Computed values

Formula & Symmetry & Method & Result \\
\hline
HfIrPt & Cmcm, No. 63 & DFT-r2SCAN & states at Fermi level with spin-orbit coupling 0.46 per eV per atom; cohesive energy with spin-orbit coupling 6.79 eV/atom \\
Sr$_{2}$BeSi$_{2}$O$_{7}$ & P$\bar{4}$2$_{1}$m, No. 113 & DFT-r2SCAN & volume 12.5 Å³/atom \\
LuCuB5O10 & Ibam & DFT-HSE06 & sizes of the largest moments within atomic spheres (Cu) 0.78 μB \\
Mn5Rh6In & Immm & DFT-r2SCAN & states at the Fermi level 0.59 per eV per atom \\
SmNi2P2 & I4/mmm & DFT-r2SCAN & electrons per atom (filled shells, Sm 5d) 2.5; band centre from the Fermi level (filled shells, Sm 5d) -3.65 eV; electrons per atom (filled shells, Ni 3d) 8.9; band centre from the Fermi level (filled shells, Ni 3d) -2.44 eV; electrons per atom (filled shells, P 3p) 3.7; band centre from the Fermi level (filled shells, P 3p) -5.11 eV \\
WNbBa₂N₅ & Cmc2₁, #36 & DFT-r2SCAN & mean electron effective mass 1.20 m_e \\
LaGd$_{3}$O$_{4}$Br$_{4}$ & Amm2, No. 38 & r²SCAN+rVV10 & formation energy -3.24 eV/atom \\
SrIrSn & C2/m, No. 12 & DFT-r2SCAN & volume 26.4 Å³/atom \\
C$_{6}$H$_{7}$CdI$_{2}$NO & P$\bar{1}$, No. 2 & r²SCAN+rVV10 & distance to the next valence band 0.11 eV \\
Sr$_{2}$Ir$_{2}$Cu & Immm, No. 71 & DFT-r2SCAN & interband ε2 (3 eV) 11; interband ε2 (5 eV) 6.5 \\
Na$_{5}$Co$_{2}$S$_{4}$Br & I4mm, No. 107 & DFT-r2SCAN & mean Bader charge (Na) 0.86 e; mean Bader charge (Co) 0.85 e; mean Bader charge (S) -1.28 e; mean Bader charge (Br) -0.89 e \\
CaLa$_{3}$Pt$_{8}$ & R3m, No. 160 & DFT-r2SCAN & bulk modulus 154 GPa \\
Ir₃ErB₂ & P6/mmm, #191 & DFT-r2SCAN & interband ε2 (0.5 eV) 59; interband ε2 (0.75 eV) 40; interband ε2 (1 eV) 24; interband ε2 (1.25 eV) 21; interband ε2 (1.5 eV) 19; interband ε2 (2 eV) 17 \\
C$_{30}$H$_{34}$N$_{8}$O$_{8}$ & P$\bar{1}$, No. 2 & r²SCAN+rVV10 & mean Bader basin volume (C) 9.2 Å³; mean Bader basin volume (H) 5.3 Å³; mean Bader basin volume (O) 18.0 Å³; mean Bader basin volume (N) 14.2 Å³ \\
TiIrSe$_{4}$ & C2/m, No. 12 & r²SCAN+rVV10 & states at the Fermi level 0.47 per eV per atom \\
C$_{4}$H$_{3}$N$_{2}$O$_{3}$PZn & P2$_{1}$/c, No. 14 & r²SCAN+rVV10 & bulk over shear modulus 2.11; longitudinal sound speed 4.41 km/s; transverse sound speed 2.38 km/s; mean sound speed 2.65 km/s; Debye temperature 361 K; minimum lattice thermal conductivity 1.1 W/(m K) \\